InBa$_{2}$O$_{3}$Cl (P4/nmm); SCAN+rVV10; cell volume per atom: 19.0 Å^3/atom
CdFrCl$_{3}$ (Pm$\bar{3}$m), +2.25% shear strain between [110] and [001]; r2SCAN+SOC; energy relative to the unstrained structure: 0.751 meV per atom; τ$_{shear}$: 0.363 GPa
Ru$_{2}$SiP (P4/mmm); DFT-PBEsol; E$_{form}$: -0.50 eV atom⁻¹
Rb2BeO2 (I4/mmm); DFT (LDA); E$_{form}$: -1.90 eV atom⁻¹
MnHfGe (P$\bar{6}$2m); vdW-DF-cx; calculated band gap: 0.00 eV
pyrite-type MgSe$_{2}$; DFT-r2SCAN; arithmetic mean of the Voigt and Reuss shear moduli: 34.03 GPa; E$_{VRH}$: 84.78 GPa; elastic modulus C$_{11}$: 100.2 GPa; elastic modulus C$_{12}$: 33.30 GPa; elastic modulus C$_{44}$: 34.43 GPa; highest Γ-point phonon frequency of the simulation cell: 272.8 cm^-1
GaAlP2 (R-3m), +2% biaxial strain in the (0001) plane; PET-OMAD-S (machine-learned potential); energy relative to the unstrained structure: 8.094 meV per atom; mean in-plane stress σ$_{∥}$ (positive = tensile): 3.031 GPa
Mo$_{2}$Ti$_{2}$CN$_{3}$ (Imm2); OFR2 (remark: doubtful: it includes the strain energy of another functional's geometry); E$_{form}$: -1.02 eV atom⁻¹